{"compound": "CoGaWO6", "space_group": "P42nm", "method": "r²SCAN+U", "shortest Co–O distance [angstrom]": 1.90, "shortest W–O distance [angstrom]": 1.90, "shortest Ga–O distance [angstrom]": 1.93}
{"compound": "Tl2CrZr2S6", "space_group": "#12", "method": "r2SCAN", "shortest Cr–S distance [angstrom]": 2.47, "shortest Zr–S distance [angstrom]": 2.56, "shortest Tl–S distance [angstrom]": 3.18}
{"compound": "NaCl3", "space_group": "Pm-3n", "method": "r2SCAN", "nearest-neighbour spacing d(Cl–Cl) [angstrom]": 2.73, "shortest Na–Cl distance [angstrom]": 3.05}
{"compound": "PdSe6I2", "space_group": "#2", "method": "r²SCAN+rVV10", "nearest-neighbour spacing d(Se–Se) [angstrom]": 2.34, "shortest Pd–Se distance [angstrom]": 2.43, "shortest Pd–I distance [angstrom]": 2.64}